{"formula": "Nb₆Mg₃O₁₁", "sg": "P3̄m1, trigonal", "xc": "r²SCAN", "theoretical density [g/cm³]": 5.66, "decomposition energy (negative if stable) [meV atom⁻¹]": -18, "cohesion energy [eV atom⁻¹]": 6.43}
{"formula": "K2PtAs2", "sg": "Cmmm", "xc": "PBE", "theoretical density [g/cm³]": 4.88, "decomposition energy (negative if stable) [meV atom⁻¹]": 56, "cohesion energy [eV atom⁻¹]": 3.10, "D(EF) [per eV per atom]": 0.73}
{"formula": "Nb₃Ba₂KO₁₀", "sg": "Amm2, orthorhombic", "xc": "r²SCAN", "theoretical density [g/cm³]": 5.42, "decomposition energy (negative if stable) [meV atom⁻¹]": 22, "cohesion energy [eV atom⁻¹]": 6.33}
{"formula": "InBa₃Te₄I", "sg": "I4/mcm, tetragonal", "xc": "r²SCAN", "theoretical density [g/cm³]": 5.51, "decomposition energy (negative if stable) [meV atom⁻¹]": 42, "cohesion energy [eV atom⁻¹]": 3.73}